DFT results

compound	symmetry	method	Debye temperature (elastic) [K]
BaAl$_{2}$SnO$_{6}$ (barium aluminum tin oxide)	R$\bar{3}$, No. 148	DFT (PBEsol)	461.9